| Compound | Symmetry | Functional | Result |
|---|---|---|---|
| MnZr₂Cl₆ | P-3m1 | r2SCAN+U+rVV10 | magnetic moment 0.0 μB per atom |
| Dy₂Al₂TeSe₅ | Amm2 | r2SCAN+D4 | volume 22 Å³ per atom |